PBEsol ΔSCF on r²SCAN+rVV10 geometries run on clean (111) surface of aluminum, C atom (in C6H7; bonded to H and 2 C, and to Al of the surface; one of 4 alike) of reacted Pt(MeCp)Me3 (split into C3H9Pt (on Al) and C6H7 (on Al)), adsorbed at an areal density of 0.91/nm² (remark: its lab check passed, but had no case like this; other products may be lower) finished: C 1s binding energy (referenced to the Fermi level, calibrated to one measured line) = 284.94 eV
PBEsol on r²SCAN geometries run on ZrN (Fm-3m), vacancy-mediated Hf diffusion, on the Zr sublattice, in a pair with one Zr vacancy (remark: not checked against measurements) finished: vacancy–solute binding energy, positive for attraction = 0.05 eV
r²SCAN+rVV10//rev-vdW-DF2 run on SiH2I2(ads) → SiHI2(ads) + H(ads) on TiSi2(111) (C54 phase, Si termination, Br precoverage 8.8 nm⁻²), slab area 1.36 × 10⁻¹⁴ cm² per cell (remark: the same calculation in rev-vdW-DF2 missed its lab check on clean surfaces' barriers; the layer has a lower arrangement that the search missed; the barrier may be too high, as the path starts above the reactants' lowest state; the surface itself rearranges; counts from the reactant's rearranged layer; the top may be too high, as its layer is in a higher form than the reactant's; the search may have missed a lower arrangement of the layer; may include a further rebuilding of the surface; the layer is metastable) finished: transition-state energy relative to the gas-phase reactant = 1.79 eV
HSE06 on r²SCAN geometries run on SiC (F-43m), molybdenum on the silicon sublattice at the C-core 90° Shockley partial dislocation, Burgers vector 1/6⟨112⟩, line along ⟨110⟩, glide plane (111), core structure: glide set, with the double-period reconstruction, one defect per 12.3 Å of line (remark: the same calculation in r2SCAN missed its lab check in Si) finished: defect–dislocation binding energy at midgap E_F, q = 0 at the core and q = +1 in the bulk, positive for attraction = 1.30 eV, dislocation binding energy of the defect with charge +1, positive if attractive = 1.13 eV, dislocation binding energy of the defect with charge 0, positive if attractive = 1.45 eV